formula  space group  system  method  remark  result
Hf2TaSe4Te2  C2/m  sheet, 1 layer  r2SCAN  -  DOS within ~0.2 eV of EF 0.358 states/eV per atom
Au2Ag2SnBi  I4mm  (100) surface, 6.2 Å film  HSE06  doubtful  DOS within ~0.2 eV of EF 0.197 states/eV per atom
intermetallic Co3Cu (110) surface  P4/mmm  3.5 Å slab  PBEsol  -  DOS within ~0.2 eV of EF 1.081 states/eV per atom; spin polarization near EF -71.17 %; maximum site-projected spin moment 1.804 μ_B
intermetallic Mg3Y3PtPd2 (10-10) surface  P-62m  19.0 Å slab  WC  -  DOS within ~0.2 eV of EF 0.792 states/eV per atom
intermetallic CoNi2Sn4  C2/m  -  r2SCAN  -  DOS within ~0.2 eV of EF 0.520 states/eV per atom
intermetallic Ti2PtNi2  P4/mbm  -  PBEsol  -  DOS within ~0.2 eV of EF 0.609 states/eV per atom; Hill-averaged shear modulus GH 89.55 GPa; isotropic Young's modulus in the Voigt–Reuss–Hill (VRH) scheme 234.5 GPa; C11 341.0 GPa; C12 154.2 GPa; C13 149.6 GPa
intermetallic Zr2CoGa3 (10-10) surface  P6_3/mmc  13.5 Å slab  vdW-DF-cx  -  DOS within ~0.2 eV of EF 0.969 states/eV per atom
intermetallic Ba2Pt2Al (11-20) surface  R-3m  4.4 Å slab  r2SCAN+SOC  doubtful  DOS within ~0.2 eV of EF 0.788 states/eV per atom
lanthanum platinum germanide (La3Pt4Ge2)  C2/m  (001) slab, 16.5 Å slab  HSE06  -  DOS within ~0.2 eV of EF 0.447 states/eV per atom
calcium lanthanum palladium germanide (CaLaPd4Ge2)  P-6m2  -  vdW-DF3-opt1  -  DOS within ~0.2 eV of EF 0.581 states/eV per atom
ZrHfS2Te2  C2/m  nanosheet, 2 monolayers  r2SCAN+SOC  -  DOS within ~0.2 eV of EF 0.119 states/eV per atom
PuPt2Si2  P4/nmm  (100) surface, 6.3 Å film  SOGGA  not the ground state  DOS within ~0.2 eV of EF 2.223 states/eV per atom; spin polarization near EF 74.00 %; maximum site-projected spin moment 5.313 μ_B
Zr4BTe4 (010) surface  C2/m  7.5 Å slab  r2SCAN  -  DOS within ~0.2 eV of EF 0.325 states/eV per atom
intermetallic RuRh2Co  P4/mmm  -  r2SCAN  -  DOS within ~0.2 eV of EF 0.913 states/eV per atom; mean Fermi velocity ⟨vF⟩ 4.356 10⁵ m/s; spin polarization near EF -30.72 %; maximum site-projected spin moment 2.184 μ_B
intermetallic La3Bi7  -  slab model of the (010) surface, roughly 13 Å in thickness, outermost Bi sites occupied by Sn  rev-vdW-DF2  doubtful  DOS within ~0.2 eV of EF 0.628 states/eV per atom
intermetallic ScZrAl (100) surface  I4mm  11.0 Å slab  r2SCAN+SOC  -  DOS within ~0.2 eV of EF 0.954 states/eV per atom
DyTl  Pm-3m  -  LDA  -  DOS within ~0.2 eV of EF 5.863 states/eV per atom; mean Fermi velocity ⟨vF⟩ 0.703 10⁵ m/s; spin polarization near EF -87.57 %; maximum site-projected spin moment 4.561 μ_B
PtPdNi2  R-3m  (11-20) surface, 6.7 Å film  PBEsol  -  DOS within ~0.2 eV of EF 1.574 states/eV per atom; spin polarization near EF -64.26 %; maximum site-projected spin moment 0.889 μ_B
intermetallic Ta4W5 (10-10) surface  P-3m1  15.7 Å slab  SOGGA  -  DOS within ~0.2 eV of EF 0.831 states/eV per atom
Hf3Fe2Cu  P4/mmm  -  r2SCAN  -  DOS within ~0.2 eV of EF 0.431 states/eV per atom
BaMg2AgZn  I4mm  (100) surface, 4.6 Å film  MS0  doubtful  DOS within ~0.2 eV of EF 0.610 states/eV per atom
calcium zinc germanide (CaZnGe)  P6_3/mmc  -  HSE12  -  DOS within ~0.2 eV of EF 0.081 states/eV per atom
SnWS2Se2  Cm  -  LDA  -  DOS within ~0.2 eV of EF 0.331 states/eV per atom
zirconium titanium nitride (ZrTiN)  Pmmn  -  r2SCAN  -  DOS within ~0.2 eV of EF 0.676 states/eV per atom
intermetallic MgPtIn  -  slab model of the (110) surface, roughly 11 Å in thickness, outermost In sites occupied by Cd  TM  -  DOS within ~0.2 eV of EF 0.464 states/eV per atom
intermetallic Mg3IrAu2  P4/mmm  -  HSE06  -  DOS within ~0.2 eV of EF 0.227 states/eV per atom
intermetallic ScHfCo2 (110) surface  P4/mmm  8.8 Å slab  MS1  -  DOS within ~0.2 eV of EF 0.566 states/eV per atom; spin polarization near EF 4.15 %; maximum site-projected spin moment 1.358 μ_B
magnesium yttrium arsenide (Mg2YAs2)  P-3m1  (10-11) slab, 13.1 Å slab  LDA  -  DOS within ~0.2 eV of EF 0.385 states/eV per atom
intermetallic PtPdZn4 (100) surface  C2/m  8.1 Å slab  r2SCAN  -  DOS within ~0.2 eV of EF 0.302 states/eV per atom
intermetallic PtCu2Al (100) surface  I-4m2  5.6 Å slab  r2SCAN  doubtful  DOS within ~0.2 eV of EF 0.303 states/eV per atom
NbZr2CN2 (001) surface  I4/mmm  13.7 Å slab  HSE06  -  DOS within ~0.2 eV of EF 0.262 states/eV per atom
intermetallic Zr2Rh2Ag  P4/mbm  -  r2SCAN  doubtful  DOS within ~0.2 eV of EF 0.744 states/eV per atom